First-principles data

gaseous V(NH2), name: amidovanadium / binary-encounter-Bethe (BEB) theory on Hartree-Fock orbitals with an ωB97M-V threshold (remark: not checked against measurements; Hartree-Fock's electronic state may differ from DFT's) / peak value of the total electron ionisation cross-section Q_ion 7.05 Å² / electron energy at which the ionization cross section peaks 66 eV
gaseous SiMe3(dmae), name: (2-dimethylaminoethoxy)trimethylsilane / binary-encounter-Bethe (BEB) theory on Hartree-Fock orbitals with an ωB97M-V threshold (remark: not checked against measurements) / peak value of the total electron ionisation cross-section Q_ion 25.6 Å² / electron energy at which the ionization cross section peaks 77 eV
gaseous MoF(OH), name: fluoro(hydroxo)molybdenum / binary-encounter-Bethe (BEB) theory on Hartree-Fock orbitals with an ωB97M-V threshold (remark: not checked against measurements; Hartree-Fock's electronic state may differ from DFT's) / peak value of the total electron ionisation cross-section Q_ion 7.41 Å² / electron energy at which the ionization cross section peaks 91 eV
gaseous BF3(NHMe2), name: (dimethylamine)trifluoroboron / binary-encounter-Bethe (BEB) theory on Hartree-Fock orbitals with an ωB97M-V threshold (remark: not checked against measurements; its ionization threshold is unsure) / peak value of the total electron ionisation cross-section Q_ion 11.2 Å² / electron energy at which the ionization cross section peaks 101 eV
gaseous Co(CO)2(NO)(NH3), name: amminedicarbonyl(nitrosyl)cobalt / binary-encounter-Bethe (BEB) theory on Hartree-Fock orbitals with an ωB97M-V threshold (remark: not checked against measurements; its ionization threshold is unsure; Hartree-Fock's electronic state may differ from DFT's; spin-contaminated) / peak value of the total electron ionisation cross-section Q_ion 13.2 Å² / electron energy at which the ionization cross section peaks 102 eV
gaseous IrI3, name: iridium triiodide / binary-encounter-Bethe (BEB) theory on Hartree-Fock orbitals with an ωB97M-V threshold (remark: not checked against measurements; its ionization threshold is unsure; Hartree-Fock's electronic state may differ from DFT's; a ground state's spin is unsure) / peak value of the total electron ionisation cross-section Q_ion 21.0 Å² / electron energy at which the ionization cross section peaks 58 eV
gaseous SiMeBr, name: bromo(methyl)silicon / binary-encounter-Bethe (BEB) theory on Hartree-Fock orbitals with an ωB97M-V threshold (remark: not checked against measurements) / peak value of the total electron ionisation cross-section Q_ion 10.6 Å² / electron energy at which the ionization cross section peaks 61 eV
gaseous Ta(iPr)F4, name: tetrafluoro(isopropyl)tantalum / binary-encounter-Bethe (BEB) theory on Hartree-Fock orbitals with an ωB97M-V threshold (remark: not checked against measurements; Hartree-Fock's electronic state may differ from DFT's) / peak value of the total electron ionisation cross-section Q_ion 14.2 Å² / electron energy at which the ionization cross section peaks 98 eV